First-principles data

Crystal, Case, Theory, Remark, "Transition-state destabilization relative to the clean surface, both energies referenced to the gas (positive = less stable) [eV]"
reaction Ru(tmm)(CO)3* → Ru(CO)3* + tmm* on Ru(0001) precovered with 10.1 O per nm², "1.59 nm² cell, tmm: trimethylenemethane", r2SCAN+rVV10//rev-vdW-DF2, "the same calculation in rev-vdW-DF2 missed its lab check on clean surfaces' barriers; the barrier may be far too high, as the path may not begin at the reactant's lowest pose; DFT didn't follow the whole path; the clean surface's value is doubtful; it binds differently on the clean surface", 3.54
H2_ad → 2 H_ad on Ir(111) with a preadsorbed F layer of 13.6 atoms nm⁻², 1.03 nm² surface supercell, optB88-vdW//rev-vdW-DF2, the same calculation in rev-vdW-DF2 missed its lab check on clean surfaces' barriers; it binds differently on the clean surface; the clean surface's value is doubtful, -0.47
SiH4(ads) → SiH3(ads) + H(ads) on Mo(110) at an O precoverage of 8.0 nm⁻², 1.12 nm² surface supercell, RPBE//rev-vdW-DF2, "the layer rearranges into a higher form than its reference, and a lower one may exist; the clean surface's value is doubtful; the top lies below the separated reactants or products", 0.63
reaction Cu(hfac)2* → Cu(hfac)* + hfac* on Al-terminated θ-CuAl2(001) precovered with 3.8 CH3 per nm², "1.83 nm² cell, hfac: hexafluoroacetylacetonate", rev-vdW-DF2, this method missed its lab check on clean surfaces' barriers; the saddle has no imaginary mode on a rigid slab; the surface itself rearranges; the search may have missed a lower arrangement of the layer; it binds differently on the clean surface, 0.25
reaction Ni(iPr-amd)2* → Ni(CH3CH(CH2)NC(CH3)NCH(CH3)CH3)(iPr-amd)* + H* on Al/Ni-terminated NiAl(110) precovered with 8.5 H per nm², "1.64 nm² cell, iPr-amd: N,N'-diisopropylacetamidinate", optB88-vdW//rev-vdW-DF2, the same calculation in rev-vdW-DF2 missed its lab check on clean surfaces' barriers; the clean surface was searched harder than the layer; it binds differently on the clean surface, 1.16
reaction RhCp(CO)2* + O* → Rh(CO)2* + cyclo[CH(O)CHCHCHCH]* on Rh(111) precovered with 10.2 O per nm², 1.57 nm² surface supercell, RPBE//rev-vdW-DF2, "the barrier may be far too high, as the path may not begin at the reactant's lowest pose; the layer rearranges into a higher form than its reference, and a lower one may exist; the barrier may be too low, as DFT didn't follow the whole path; only an estimate, as no saddle converged; the clean surface's cell may differ in width; the clean surface's value is doubtful", 2.85
reaction Mo(PF3)6* → Mo(PF3)5* + PF3* on Si-terminated tetragonal MoSi2(112) precovered with 15.7 Si per nm², 1.65 nm² surface supercell, RPBE//rev-vdW-DF2, the surface itself rearranges; the layer rearranges into a lower form than its reference; the search may have missed a lower arrangement of the layer; the layer is metastable; the clean surface's cell may differ in width, -0.73